First-principles data

Crystal  Space group  System  Method  Result
VNiSb  P4/nmm  121Sb Mössbauer spectrum  r2SCAN meta-GGA  δIS (Sb, rel. to InSb) 1.39 mm/s; electric quadrupole interaction parameter eQV_zz for antimony 4.25 mm/s; Vzz at the Sb nucleus -9.69 ×10²¹ V/m²; Sb quadrupolar asymmetry parameter ηQ 0.00
Ag₂Au₂Sb  P4/mbm  121Sb Mössbauer spectrum  r2SCAN meta-GGA  δIS (Sb, rel. to InSb) -3.40 mm/s; electric quadrupole interaction parameter eQV_zz for antimony 2.63 mm/s; Vzz at the Sb nucleus -6.00 ×10²¹ V/m²; Sb quadrupolar asymmetry parameter ηQ 0.00
Sc₄GaCSb  Cmcm  121Sb Mössbauer spectrum  r2SCAN meta-GGA  δIS (Sb, rel. to InSb) 1.74 mm/s; electric quadrupole interaction parameter eQV_zz for antimony 3.26 mm/s; Vzz at the Sb nucleus -7.43 ×10²¹ V/m²; Sb quadrupolar asymmetry parameter ηQ 0.14
Zr₆MnSb₂  P6̄2m  121Sb Mössbauer spectrum  r2SCAN meta-GGA  δIS (Sb, rel. to InSb) 2.14 mm/s; electric quadrupole interaction parameter eQV_zz for antimony -0.99 mm/s; Vzz at the Sb nucleus 2.25 ×10²¹ V/m²; Sb quadrupolar asymmetry parameter ηQ 0.04
Au₂SbSe  R3̄m  121Sb Mössbauer spectrum  r2SCAN meta-GGA  δIS (Sb, rel. to InSb) -1.88 mm/s; electric quadrupole interaction parameter eQV_zz for antimony 2.75 mm/s; Vzz at the Sb nucleus -6.28 ×10²¹ V/m²; Sb quadrupolar asymmetry parameter ηQ 0.00
cubic double perovskite Ba₂BiSbO₆  -  121Sb Mössbauer spectrum  r2SCAN meta-GGA  δIS (Sb, rel. to InSb) 7.54 mm/s; electric quadrupole interaction parameter eQV_zz for antimony 0.00 mm/s
SnSbSe₃  R3m  121Sb Mössbauer spectrum  r2SCAN+rVV10  δIS (Sb, rel. to InSb) -6.73 mm/s; electric quadrupole interaction parameter eQV_zz for antimony 0.15 mm/s
Mg₂Pt₈Sb  P4/mmm  121Sb Mössbauer spectrum  r2SCAN meta-GGA  δIS (Sb, rel. to InSb) 2.20 mm/s; electric quadrupole interaction parameter eQV_zz for antimony 0.58 mm/s; Vzz at the Sb nucleus -1.33 ×10²¹ V/m²; Sb quadrupolar asymmetry parameter ηQ 0.00
Pt8In2Sb  P4/mmm  121Sb Mössbauer spectrum  r2SCAN meta-GGA  δIS (Sb, rel. to InSb) 2.92 mm/s; electric quadrupole interaction parameter eQV_zz for antimony 0.53 mm/s
double perovskite Mn₂FeSbO₆  -  121Sb Mössbauer spectrum  r2SCAN meta-GGA  δIS (Sb, rel. to InSb) 7.81 mm/s; electric quadrupole interaction parameter eQV_zz for antimony -0.96 mm/s; Vzz at the Sb nucleus 2.20 ×10²¹ V/m²
SrEu₂SbBr₃  P4/mmm  121Sb Mössbauer spectrum  r2SCAN+rVV10  δIS (Sb, rel. to InSb) 1.56 mm/s; electric quadrupole interaction parameter eQV_zz for antimony -0.31 mm/s; Vzz at the Sb nucleus 0.72 ×10²¹ V/m²; Sb quadrupolar asymmetry parameter ηQ 0.00
VSb₂F₈  C2/c  121Sb Mössbauer spectrum  r2SCAN meta-GGA  δIS (Sb, rel. to InSb) -5.69 mm/s; electric quadrupole interaction parameter eQV_zz for antimony 15.84 mm/s; Vzz at the Sb nucleus -36.1 ×10²¹ V/m²; Sb quadrupolar asymmetry parameter ηQ 0.04